- HfSiO4 (Cmmm): revTPSS computed band gap 1.9 eV; vs experiment: HfSiO4 (amorphous): band gap = 6.0 eV
- Sr3HfTiO7 (I4mm), -2.4% biaxial strain in the (001) plane: PBE0 computed band gap 4.2 eV
- ReSeTe (P63mc), on the lattice of WSeTe: PBE computed band gap 0.0 eV
- trigonal Al2O6SnZn (P-3m1): B3LYP computed band gap 0.5 eV
- hexagonal Br2MoN2Te (P-6m2): LDA computed band gap 0.0 eV
- orthorhombic NbO6Pb2Sb (Amm2), +2.4% equibiaxial strain in (001): PBE computed band gap 0.8 eV
- rhombohedral AlLuO6Sc2 (R3): RPBE computed band gap 4.5 eV
- monoclinic Fe2NiPt (P2/m), -0.75% equibiaxial strain in (001): PBE computed band gap 0.0 eV
- orthorhombic GeO4Si (Cmmm): mBJ computed band gap 4.8 eV
- orthorhombic GeNa2O3 (Cmc21): PBEsol computed band gap 3.0 eV
- wurtzite AsGa, +1.2% [0001] uniaxial strain: B3LYP computed band gap 1.5 eV; vs experiment: unstrained AsGa (zincblende, F-43m): band gap = 1.43 eV
- orthorhombic BaCl2 (Pnma), -2.25% (100) biaxial strain, out-of-plane dimension fixed: HSE06 computed band gap 6.1 eV